First-principles data

crystal & space group & system & functional & remark & result \\
\hline
Ga$_{2}$Mg$_{3}$Rh & Immm, No. 71 & +1% uniaxial strain along [100] & r2SCAN meta-GGA & - & mean atomic volume 17.9 Å3/atom \\
Cs$_{4}$CuO$_{2}$RbTe & P4/mmm, No. 123 & +2.25% shear strain between [110] and [001] & PBEsol+U & - & strain energy E$_{s}$ 0.254 meV/atom; τ$_{shear}$ 0.102 GPa \\
NbPtTa & Fmmm, No. 69 & - & HSE12s+SOC & - & computed E$_{gap}$ 0.00 eV \\
C$_{4}$TaTi$_{4}$ & I4/m, No. 87 & - & MACE-MPA-0 (machine-learned potential) & - & elastic constant C$_{44}$ 146.7 GPa; Poisson's ratio (Voigt–Reuss–Hill average) 0.232; polycrystalline longitudinal elastic wave velocity v$_{l}$ 8.307 km/s; S-wave velocity of the polycrystalline material 4.905 km/s; elastic Debye temperature θ$_{D}$ 718.8 K \\
Au$_{2}$HfZr & P4mm, No. 99 & - & DFT (PBEsol) & - & elastic constant C$_{13}$ 119.3 GPa; elastic constant C$_{33}$ 221.8 GPa; elastic constant C$_{44}$ 86.88 GPa; intraband plasma frequency ω$_{p}$ (isotropic average) 4.459 eV; ab-plane unscreened plasma frequency 4.666 eV; intraband plasma energy for polarisation parallel to the c axis 4.014 eV \\
Mg$_{2}$Os$_{2}$P & P4/mbm, No. 127 & - & r2SCAN meta-GGA & - & mass per unit volume 9.514 g/cm³; average nearest-neighbour interatomic distance 2.477 Å; cell parameter a 6.016 Å; lattice constant c 4.437 Å; average distance from the Os site to its 2 nearest neighbors 2.302 Å \\
LiCuHgPbTe4 & I-4 & - & PET-MAD-S 1.6 (machine-learned potential) & - & enthalpy of formation -0.35 eV per atom \\
Ge$_{6}$PbSi & I-4, No. 82 & +3% biaxial strain in the (001) plane & optB86b-vdW & - & electronic density of states near the Fermi level (within about 0.2 eV) 0.071 states/eV per atom; strain energy E$_{s}$ 12.34 meV/atom; average of the two in-plane principal stresses (tension taken as positive) 2.480 GPa \\
Be$_{2}$N$_{3}$P & Cmc2$_{1}$, No. 36 & -0.75% uniaxial strain along [001] & HSE06 hybrid DFT & - & computed E$_{g}$ (direct) 6.480 eV \\
AgIn$_{2}$Ti$_{2}$Zr & I4/mmm, No. 139 & - & PET-OMat-S (machine-learned potential) & - & enthalpy of formation -0.13 eV per atom \\
CoCu$_{2}$Pd$_{2}$ & P3m1, No. 156 & at 16 GPa & MACE-MPA-0 (machine-learned potential) & - & mean atomic volume 13.2 Å3/atom \\
AuBiRb$_{2}$ & Cmcm, No. 63 & - & rev-vdW-DF2 & doubtful: it includes the strain energy of another functional's geometry & enthalpy of formation -0.43 eV per atom \\
Al$_{2}$Ga$_{2}$N$_{3}$P & Pmm2, No. 25 & - & DFT (PBEsol) & - & enthalpy of formation -0.72 eV per atom \\
MgYCu2 & P4/mmm & - & r2SCAN meta-GGA & - & electronic density of states near the Fermi level (within about 0.2 eV) 0.513 states/eV per atom; mean magnitude of the group velocity on the Fermi surface 6.145 10⁵ m/s; intraband plasma frequency ω$_{p}$ (isotropic average) 5.808 eV; ab-plane unscreened plasma frequency 5.723 eV; intraband plasma energy for polarisation parallel to the c axis 5.974 eV; ρ × λ (directional average) 10.29 10⁻¹⁶ Ω m² \\
Al$_{2}$As$_{3}$Na$_{6}$P & Cm, No. 8 & - & HSE06 hybrid DFT & - & computed E$_{gap}$ 1.78 eV \\
S$_{2}$SeTe$_{2}$Zn$_{5}$ & R3m, No. 160 & +1.5% uniaxial strain along [1-100], other dimensions held & Stillinger-Weber (force field) & - & strain energy E$_{s}$ 2.756 meV/atom; uniaxial normal stress (compression negative) 2.378 GPa \\